According to rev-vdW-DF2//r2SCAN+rVV10, a neutral As atom on N's site in H-covered GaN(0001) (H on three top atoms in four, 1.05 nm² cell) (remark: r2SCAN+rVV10 missed its lab check; includes a rearrangement of the surface) has an E(layer 4) − E(layer 6) of -0.35 eV.